The reaction CoCp2 → Co(C5H5)* + C5H5* (CoCp2 = bis(cyclopentadienyl)cobalt) at a full inhibitor layer of aniline (bound by aniline → C6H6N* + ½ H2; 5.4 per nm²), less one molecule per cell, on bare Cu(111) slab (1.48 nm² cell, gas at 10 Pa) was studied in transition-state theory on optB88-vdW//r2SCAN+rVV10 (remark: not checked against measurements; a surface atom is drawn up, over an unknown barrier; from a constrained structure, not a true saddle; the final products' energy is unknown; with estimated vibrations), where its log10 of the net rate per site in s⁻¹, ignoring competing reactions (150 °C) equals -36.1, its log10 of the net rate per site in s⁻¹, ignoring competing reactions (250 °C) equals -29.2 and its log10 of the net rate per site in s⁻¹, ignoring competing reactions (350 °C) equals -24.5.

the gas-phase dissociative ionization e⁻ + FeMe → Fe⁺ + CH3 + 2 e⁻ was studied in B2GP-PLYP-D3(BJ)//ωB97X-D3(BJ) (remark: not checked against measurements; spin-contaminated; a ground state's spin is unsure), where its thermochemical threshold energy at 0 K equals 9.25 eV.

The reaction Mo(PhEt)2 → C16H19Mo* + H* (by C-H scission, with the H going to the surface's N; Mo(PhEt)2 = bis(ethylbenzene)molybdenum) on clean TiN(100) (1.16 nm² cell, gas at 10 Pa) was studied in transition-state theory on r2SCAN+rVV10 (remark: this method missed its lab check on sticking probabilities; a structure isn't fully relaxed; crowded by its periodic images; the product can fall back, so it assumes a further step that takes 1 s; with estimated vibrations), where its log10 of the net rate per site in s⁻¹, ignoring competing reactions (150 °C) equals -9.6, its log10 of the net rate per site in s⁻¹, ignoring competing reactions (250 °C) equals -10.2, its log10 of the net rate per site in s⁻¹, ignoring competing reactions (350 °C) equals -10.9 and its log10 of the net rate per site in s⁻¹, ignoring competing reactions (450 °C) equals -11.3.

Within TASK, O-deficient site (V_O) with added H close to the a-Al₂O₃/a-InGaZn₄O₇ interface (2.2 Å into the amorphous InGaZn4O7 from interface 1) (remark: one site in one model; shallow levels aren't counted; the passivant doesn't stay bonded at the defect; includes a wider rearrangement of the stack; its depth differs with its charge) is found to have a stable charge with the Fermi level at the VBM of amorphous InGaZn4O7 of 3 e and a stable charge with the Fermi level at the CBM of amorphous InGaZn4O7 of 1 e.

the aqueous cleavage of the Ge-O bond of Ge(OH)F2-OGe(OH)3 (a cluster model of GeO2) by HF (3 further explicit waters, etchant at 1 mol/L, associative path) was studied in LC-ωPBE-D3(BJ)/SMD//B3LYP-D4 (remark: this method missed its lab check; the change with temperature is unreliable), where its log10 of the Eyring rate per bond in s⁻¹ (80 °C, 1 mol/L of etchant) equals 6.6.

the reaction CH3OH* → CH2OH* + H* on Ru(0001) precovered with 1.3 PhEt per nm² (1.59 nm² cell, PhEt: ethylbenzene) was studied in harmonic transition-state theory on rev-vdW-DF2 (remark: this method missed its lab check on clean surfaces' barriers; any barrier to entering the layer is left out), where its log10 of the reaction probability per collision from the gas (300 °C, if the layer doesn't block it) equals -4.4.

Within rev-vdW-DF2, the cyclo[C(CH₂CH₃)(SiI₂)CHCHCHCH] ring adsorbed on Si-terminated IrSi(011) (b < a < c setting) is found to have a net Bader charge on the adsorbate of -0.74 e, a work function change on adsorption (one adsorbate per 1.57 nm²) of -0.49 eV and a highest harmonic wavenumber of the adsorbate of 3090 cm-1.

Within CCSD(T)//ωB97X-D3(BJ), the gas-phase dissociative ionization e⁻ + Bi(vinyl) → Bi + C2H3⁺ + 2 e⁻ (remark: not checked against measurements) is found to have a thermochemical threshold energy at 0 K of 10.65 eV.